DFT results

At the r2SCAN+rVV10, with polar phonons by Feynman's polaron level, ordered KScSe₁.₅S₀.₅ (space group Pm, #6) shows a hole large-polaron effective mass of 0.708 mₑ.

At the r2SCAN level, AlVO₄ (aluminium vanadate) (space group Cmcm, #63) shows a hole large-polaron effective mass of 3.479 mₑ, a Fröhlich hole–LO-phonon coupling constant α of 2.67, a large hole polaron binding energy of 253.9 meV, an average LO phonon energy of 92 meV, a high-frequency relative permittivity used in polaron modelling of 3.85 and a static dielectric constant used in the polaron calculation of 9.1.

At the r2SCAN+rVV10 level, MgSeS (space group Pmn21) shows a hole large-polaron effective mass of 0.772 mₑ, a Fröhlich hole–LO-phonon coupling constant α of 1.02, a large hole polaron binding energy of 41.7 meV, an average LO phonon energy of 40 meV and a static dielectric constant used in the polaron calculation of 9.0.

According to r2SCAN+rVV10, with polar phonons by Feynman's polaron, NaMgP (space group P4/nmm) has a hole large-polaron effective mass of 1.162 mₑ.